Crystal  Space group  System  Method  Remark  Result
zinc-blende AlN doped with 18.8% Be on the cation sublattice and compensated by 6.25% vacancies on the N sublattice  -  fully relaxed Al39Be9N45 supercell, one special quasi-random structure  DFT-LDA  not checked against measurements  lattice constant a 4.303 Å
IrAl  Pm-3m  I in an interstitial position, lowest-energy site, I coordinated by 2 Al and 4 Ir, host Al pushed off lattice sites, I from HI with H2 released  PBEsol on rescaled r²SCAN geometries  not checked against measurements; the real crystal is probably full of vacancies, unlike this ideal one; the small cell strains the interstitial, raising its energy  solution energy (without zero-point energy) 13.17 eV; solution energy (with zero-point energy from r2SCAN) 13.20 eV
(0001) surface of fluorinated α-Al2O3, 10.2 F atoms/nm²  -  ligand transfer F* + Ga(NMe2)3 → NMe2* + GaF(NMe2)2, which hands NMe2 to a top Al atom (originally bonded to 2 O and 2 F), surface area of 1.37 nm² per cell  ωB97M-V//r²SCAN+rVV10  not checked against measurements; the starting site has a lower form  adsorption energy before reaction (negative if bound) -2.43 eV; reaction energy (from the separated reactants to the separated products) 0.03 eV; reaction energy (from the separated reactants to the adsorbed products, before desorption) -1.89 eV; desorption energy of the gaseous product 1.92 eV
amorphous SiO2 with 2.1 OSiMe3 and 2.1 OH per nm²  -  etch step (*O)3Si(OSi(CH3)3) + H2O(g) → (*O)2Si(OH)(OSi(CH3)3) + *OH (H2O breaking the Si-O back bond), at the Si that starts bonded to O at 1.59, O at 1.61, O at 1.65 and O at 1.65 Å, whose 1.65 Å bond breaks, 1.45 nm² cell  r²SCAN+rVV10  one patch of a glass that a learned potential made; one site of one small amorphous model  change in the cell's outward dipole (with the products adsorbed, from the surface before the step) 0.03 e Å
non-polar orthorhombic HfO2 (space group Pbcn) doped with 12.5 cat.% Ti  -  +2% biaxial strain relative to the polar phase's (111) plane, lowest-energy orientation for this phase, one Hf28Ti4O64 SQS cell  DFT (PBEsol)  not checked against measurements  energy relative to the polar Pca21 film 16.6 meV per formula unit
tetragonal (P42/nmc) HfO2 with La on 6.25% of the cation sites and compensating vacancies on 1.56% of the O sites  -  clamped to the polar phase's (111) plane at -3% biaxial strain, in its own lowest orientation, one quasi-random Hf30La2O63 cell  HSE06 on r²SCAN+rVV10 geometries  not checked against measurements; the tetragonal cell is distorted, and is tetragonal only on average  highest filled level relative to the polar Pca21 film's (aligned at the anions) -0.03 eV; lowest empty level relative to the polar Pca21 film's (aligned at the anions) 0.65 eV
amorphous GaZnO_x (Ga/Zn = 1/1)  -  Zn atom (bonded to 3 O; to 5 O without the defect; 2.79 Å from the defect) at an O vacancy holding two H (charge +2; as one H on metal and a hydroxyl; the missing O was bonded to 2 Ga and 1 Zn; nearest metals Ga at 1.8 Å, Zn at 2.2 Å, Ga at 2.9 Å, Zn at 3.1 Å and Ga at 3.2 Å)  HSE06 on r²SCAN geometries  such values missed their lab check; a learned potential made the glass  quadrupole coupling C_Q of ⁶⁷Zn 54.5 MHz
an O vacancy holding one H in amorphous In-Sc oxide (In:Sc = 5:1)  -  mean over sites, Fermi level at the conduction band minimum, against ½O2 and ½H2  HSE06 (relaxed in HSE06)  a learned potential made the glass; not checked against measurements; some of its traps are shallow in r2SCAN, and may ionise in a larger cell; at some sites another trap is over 1 eV lower  formation energy (charge -1) 4.81 eV
dissociation of [TeO(C2H3O2)(OH)4]⁻ into [TeO2(C2H3O2)(OH)3]²⁻ and H⁺ in water  -  ligand, in any protonation state: acetate  PBE0-D3(BJ)/SMD//B3LYP-D4 with no outer waters and a literature proton hydration energy  the same calculation in ωB97M-V/SMD missed its lab check; the method's mean absolute error on like measurements is 4.1 log units  pKa at 25 °C 15.4
germanium monotelluride  R3m  polar rhombohedral structure, uniaxial tension along [2-1-10], other stresses relaxed  r2SCAN meta-GGA  this method missed its lab check; in r2SCAN an instability sets in before the peak  ideal tensile strength (first peak of the true stress) 8.04 GPa; ratio of the ideal strength to the Young's modulus 0.124
molybdenum at a Σ3 (112)[1-10] symmetrical tilt grain boundary in face-centered cubic copper  -  replacing Cu, 3.19 solute atoms per nm²  r²SCAN + Landauer transport  this method missed its lab check on pure metals' clean boundaries; what a magnetic solute adds depends strongly on the functional; the functionals differ on the solute's moment; may not be converged  specific resistance of one spin channel alone (spin up) 2.22 fΩ m²; specific resistance of one spin channel alone (spin down) 2.01 fΩ m²
bare tetragonal SrTiO3(001), TiO2-ended  -  ordered monolayer of the carboxylic acid C11H5F17O2 (R-COOH → RCOO* + H*, R = 1H,1H,2H,2H-perfluorodecyl, H* on a surface anion), 3.3 molecules per nm², 1 per cell  rev-vdW-DF2  not checked against measurements  reaction energy per molecule (from the uncoated surface and the gas, negative if favourable) -2.76 eV; reaction energy per area (from the uncoated surface and the gas, negative if favourable) -9.1 eV/nm²
4H-SiC(000-1) with one H on each top C atom  -  etch step (*Si)3CH + Br(g) → (*Si)3C• + HBr(g) (Br• taking H), surface area of 0.98 nm² per cell  r²SCAN+rVV10  on the hexagonally stacked one of this polytype's two terraces; without the halogen atom's spin-orbit coupling  zero-point correction to the reaction energy (from the separated reactants to the separated products) -0.13 eV
bare, unpassivated (-111) surface of the monoclinic polymorph of ZrO2  -  Cl atom (bonded to 2 Zr of the surface) of reacted SiH3Cl (split into SiH3 (on O) and Cl (on Zr)), adsorbed at an areal density of 0.75/nm²  HSE06 ΔSCF on r²SCAN+rVV10 geometries  not checked against measurements; other products may be lower  core-level Cl 2p3/2 binding-energy shift (relative to Cl bonded to Si in gaseous SiH3Cl) -2.98 eV
titanium mononitride  Fm-3m  (100) cleavage through a layer of substitutional Nb on Ti sites, Nb at 2.79 atoms per nm² = 1 per 4 primitive cells of the plane, no net charge, fracture between atomic planes spaced 2.12 Å, Ti+N-terminated on both sides  RPBE on rescaled r²SCAN geometries  not checked against measurements  change in the relaxed work of separation per Nb atom (its segregation energy from the crystal to the new surface, negative if it embrittles) -0.20 eV; relative change in the relaxed work of separation (from the pure crystal's) -4.2 %; relaxed work of separation (both faces together) 1.959 J/m²
hafnium zirconate  Pc  Mg substituting for Hf complexed with W substituting for Hf, polar orthorhombic phase, Hf and Zr in alternate (001) planes, charge -2, spin 1, about C1 symmetry, nucleus: W with 7 O at 2.02 to 2.29 Å, part of the defect and with the most spin  HSE06 hybrid DFT  transition-metal guests' couplings missed their lab check; much of the isotropic part may be the PAW potential's error; the PAW potential made test molecules' isotropic parts too large; the orbital term is left out, and may be large; the isotropic part lacks core polarization; in a test radical the isotropic part was over 25% off the all-electron value  isotropic ¹⁸³W hyperfine coupling a -182 MHz
hafnium dioxide  Pca21  La substituting for Hf complexed with Si substituting for Hf, charge 0, spin 1/2, about C1 symmetry, nucleus: Hf with 7 O at 2.05 to 2.23 Å, 2.23 Å from the atom with the most spin  HSE06 hybrid DFT  a lower, rearranged state exists; the electron may be partly the host's own  net spin on the atom (in its Voronoi cell) -0.011 electrons; net p spin on the atom (in its PAW sphere) -0.001 electrons; net d spin on the atom (in its PAW sphere) -0.010 electrons
N on O's site with added H near the interface of amorphous Al2O3 on amorphous InGaZn4O7  -  0.3 Å into the amorphous Al2O3 from interface 1  HSE06 hybrid DFT  one site in one model; a metastable level; the glass itself may hold the carrier; includes a wider rearrangement of the stack; an unsure charge correction; this method missed its lab check  transition level above valence band of amorphous InGaZn4O7 (+5/+4) 0.58 eV; transition level above valence band of amorphous InGaZn4O7 (+4/+3) 0.72 eV
carbon-doped GaP (F-43m) with a dopant concentration of 7.7×10²⁰ atoms/cm³ (3.12% of the phosphorus replaced)  -  regularly spaced neutral dopants, constrained to the pristine r2SCAN cell, no SO coupling  r2SCAN meta-GGA  not checked against measurements  dopant scattering potential for holes (rms matrix element times cell volume, between states 0.58 Å⁻¹ apart and 0.27 eV from the band edge) 30 eV Å³
Ti-doped m-Hf0.5Zr0.5O2 (P21/c), 12.5 cat% Ti  -  -2% biaxial strain relative to the polar phase's (111) plane, lowest-energy orientation for this phase, one Hf14Zr14Ti4O64 SQS cell  r²SCAN+rVV10  the monoclinic phase is strongly distorted  volume per cation site 33.92 Å³; mean in-plane stress (positive if tensile) -3.5 GPa
MgZnO2  Pmc21  P substituting for O, ordered alloy structure, 2a position with a local environment of 2 Mg and 2 Zn at distances averaging 1.98 Å, growth conditions minimizing the defect formation energy, μ − μ(element) = -1.41 eV for P and -3.28 eV for O  r²SCAN with HSE06 band edges  the host itself is unstable; the chemical potentials are unsure; an unsure finite-size correction; not checked against measurements  formation energy with Fermi level at valence band top (charge +6) -4.29 eV; formation energy with Fermi level at valence band top (charge +5) -4.62 eV; formation energy with Fermi level at valence band top (charge +4) -2.43 eV; formation energy with Fermi level at valence band top (charge +3) -1.10 eV
cubic boron nitride  -  Cr substituting for B, charge -1, spin 2, about Cs symmetry, nucleus: Cr with 4 N at 1.84 to 1.87 Å, part of the defect and with the most spin  HSE06 hybrid DFT  -  net spin on the atom (in its Voronoi cell) 3.273 electrons; net s spin on the atom (in its PAW sphere) 0.027 electrons; net p spin on the atom (in its PAW sphere) 0.113 electrons; net d spin on the atom (in its PAW sphere) 3.145 electrons
the aqueous cleavage of the Si-O bond of Si(OH)2F-OH by HF with HCl  -  3 further explicit waters, etchant at 1 mol/L, its parts already together, associative path  ωB97M-V/SMD//B3LYP-D4  this method missed its lab check; in ωB97M-V/SMD it lies below a neighboring minimum, so is no barrier from that side  Gibbs energy of the second transition state relative to the separated reactants (H transfer, 25 °C) 20.8 kJ/mol
amorphous InGaZnO4 with 6.9 OH/nm²  -  band of the W-F stretch of F bonded to W (the lower in wavenumber of 2 such; one mode per cell) at the reacting site after the step O-H* + O-WF5* → (O)2WF4* + HF (earlier: WF6 binds at O-H and loses F as HF), in-plane cell area of 1.2 nm²  DFT (PBEsol)  not checked against measurements; one small patch, and a learned potential made the glass; the product may have lower forms  infrared intensity (per cell, field normal to the surface) 14 km/mol
Ni  Fm-3m  free-standing 0.69 nm thick (100) film, 4 atomic layers  r²SCAN on rescaled PBEsol geometries  -  density of states at the Fermi level 1.33 states/(eV atom)
amorphous Ta36Ti54N10  -  melt-quenched  DFT (PBEsol)  a learned potential made the glass  shortest distance from N to the nearest N 2.68 Å; shortest distance from N to the nearest Ta 2.02 Å; shortest distance from N to the nearest Ti 1.96 Å; shortest distance from Ta to the nearest Ta 2.53 Å; shortest distance from Ta to the nearest Ti 2.48 Å; shortest distance from Ti to the nearest Ti 2.41 Å
interstitial H near the interface of nitrided SiO2 on 4H-SiC(11-20)  -  2.3 Å into the amorphous SiO2 from interface 1, bonded to 1 N at charge +1, bonded to 1 Si at charge -1  HISS  one site in one model; one charge is only metastable; its depth differs with its charge; the same calculation in HSE06 missed its lab check  transition level above valence band of 4H-SiC (+1/0) 4.27 eV
CO adsorbed on GaN(10-10) with one NH2 on each top Ga and one H on each top N  -  not dissociated, surface concentration 1.01E14 cm-2  r²SCAN+rVV10  at best metastable, as a reacted form is lower in r2SCAN+rVV10  deformation energy of the surface 0.01 eV; deformation energy of the adsorbate 0.00 eV; interaction energy of the deformed adsorbate and surface -0.21 eV; nonlocal dispersion term of the adsorption energy -0.11 eV; zero-point energy change on adsorption 0.02 eV; highest harmonic wavenumber of the adsorbate 2173 cm-1
amorphous indium gallium zinc oxide with an atomic ratio of In:Ga:Zn = 2:3:1  -  In atom (bonded to 6 O; 3.91 Å from the defect) at interstitial H (charge -1; as H on metal; nearest metals In at 1.7 Å, In at 3.0 Å, Ga at 3.1 Å, Ga at 3.3 Å and Ga at 3.6 Å)  LAK on r²SCAN geometries  such values missed their lab check, which had only other elements; a learned potential made the glass; usually not the lowest form at this charge  quadrupole coupling C_Q of ¹¹⁵In -85 MHz
amorphous InGaO_x (In/Ga = 1/5)  -  Ga atom (neighbours O at 1.81, 1.84 and 1.87 Å; H at 1.57 Å; nearest metal Ga at 2.94 Å; 1.57 Å from the defect) at interstitial H (charge -1; as H on metal; nearest metals Ga at 1.6 Å, Ga at 2.3 Å, Ga at 2.4 Å, Ga at 2.9 Å and In at 3.2 Å)  r2SCAN meta-GGA  not checked against measurements; a learned potential made the glass; usually not the lowest form at this charge; without the cell's charged background, about 0.2 eV higher per unit of positive charge; with the core hole its sign may differ  initial-state Ga 1s binding-energy shift (relative to its element's mean in the defect-free film) -0.21 eV; initial-state Ga 1s binding-energy shift (relative to the same atom without the defect) 0.27 eV
dititanium nitride  P42/mnm  bound Br–vacancy pair, with the vacancy on the Ti site,, Br adjacent to 4 N and 5 Ti  PBEsol on rescaled r²SCAN geometries  not checked against measurements  binding energy of interstitial Br to the vacancy (positive if they attract, without zero-point energy) 3.51 eV; binding energy of interstitial Br to the vacancy (positive if they attract, with zero-point energy from r2SCAN) 3.52 eV
bare Al(111) surface  -  ordered monolayer of the alkyne C10H18 (R-C≡CH → RCC* + ½ H2, R = octyl), 1-molecule cell, 3.63 molecules/nm²  rev-vdW-DF2  -  number of gauche bonds in the tails 0 per cell; mean number of bonds to the surface 2 per molecule; mean bond length from the molecule's C to the surface's Al 2.17 Å